Computed values

Calculations on a parallel bilayer of boron phosphide on WS2 in AbA Ca stacking (atomic planes listed from the bottom, A/B/C for anions, layers strained to share one in-plane unit cell) with optB86b-vdW (remark: not checked against measurements; sensitive to the choice of valence shells) yield an energy relative to AbA Bc stacking of 40.35 meV per unit cell and an interlayer separation measured between the facing planes of atoms of 3.558 Å.